DFT results

HfO2 (Pca21), Y on Hf's site next to a vacancy of O, charge 0, spin 1/2, on the O site with 3 Hf at a mean 2.10 Å, about C1 symmetry, nucleus: Hf with 7 O at 2.04 to 2.26 Å, 3.51 Å from the atom with the most spin by PBEsol on HSE06 geometries (remark: hardly checked against measurements for such a metal; the electron may be partly the host's own; the orbital term is left out, and may be large; the isotropic part lacks core polarization) -> ¹⁷⁷Hf Fermi contact hyperfine interaction 23.2 MHz, dipolar ¹⁷⁷Hf hyperfine coupling constant T (A∥ = a_iso + 2T) 0.61 MHz